Computed values

Ta2NbW3C3 [P3m1, No. 156]
functional: PET-OMat-S (machine-learned potential)
enthalpy of formation: -0.3 eV per atom

Mg5InSi [P4/mmm, No. 123]
functional: SCAN+rVV10
enthalpy of formation: -0.1 eV per atom

HfPdCuGa2 [I-4m2], on the lattice of HfPdCuSi2
functional: PET-OMat-S (machine-learned potential)
lowest ω_opt(Γ) (< 0 if imaginary): 99.84 1/cm

Y3ZrO [Pm-3m, No. 221]
functional: LAK
V/N: 24 Å^3/atom

KRhO2 [R-3m, No. 166]
functional: r2SCAN
lowest ω_opt(Γ) (< 0 if imaginary): 140.3 1/cm
lattice thermal conductivity at 300 K, averaged over x, y and z: 35.69 W m-1 K-1
lattice contribution to the thermal conductivity normal to the c axis at 300 K: 47.67 W m-1 K-1
mean phonon thermal conductivity κ_ph at 300 K, excluding phonon-isotope scattering: 37.00 W m-1 K-1

Bi4P2S3 [P-3m1], on the lattice of Bi4As2S3
functional: HSE06+D3
theoretical smallest direct gap: 1.242 eV

Rb2BeO2 [I4/mmm, No. 139], on the lattice of K2BeO2
functional: PBEsol
theoretical smallest direct gap: 2.889 eV

Al5PAsSb3 [Imm2, No. 44], at 1 GPa
functional: r2SCAN
remark: doubtful
average high-frequency dielectric constant: 9.350
orientationally averaged refractive index in the long-wavelength limit: 3.058

YFe2Ga2C [P4/mmm], +3% biaxial strain in the (001) plane
functional: PET-OMat-S (machine-learned potential)
E(ε) − E(0): 21.29 meV per atom
average in-plane stress (tensile positive): 7.493 GPa

Li2In2Se3Te [C2]
functional: r2SCAN
remark: without LO-TO splitting
highest Γ-point phonon frequency: 336 1/cm

Ga6N2P2BiSb [P1, No. 1]
functional: r2SCAN
bulk modulus K: 83 GPa

AlRhF6 [R-3], -3% uniaxial strain along [1-100]
functional: HSE06
theoretical E_g: 4.4 eV